Calculated properties

crystal & space group & system & method & result & experimental value \\
\hline
alpha-Co & P6$_{3}$/mmc & - & EAM (force field) & single-crystal elastic constant C44 92.73 GPa; Hill-averaged Poisson ratio 0.294; aggregate compressional wave velocity V$_{P}$ 6.033 km/s; transverse wave speed c$_{T}$ in a polycrystalline solid 3.258 km/s; θ$_{D}$ from the mean sound velocity 484.8 K & C44 75.5 GPa (hexagonal, single crystal, adiabatic), Poisson's ratio 0.31 (hexagonal), longitudinal speed of sound 5730 m/s, or 5.73 km/s (hcp, 293 K), transverse speed of sound 3.1 km/s (293 K), Debye temperature 445 K (calorimetric, low-temperature limit) \\
Nb2SnO6 & P-3m1 & at 4 GPa & PBE0@PBE & calculated smallest direct gap 2.977 eV & - \\
tetragonal CoAgAl$_{2}$ & P4/mmm & ↑↓↑↓ spin stacking of (110) planes & PBEsol & volume 14 Å³ per atom & - \\
BaCd2CSe & P3m1 & +2% biaxial strain in the (0001) plane & PBE & energy relative to the unstrained structure 5.009 meV atom⁻¹; ⟨σ$_{∥}$⟩ (tension positive) 1.629 GPa & - \\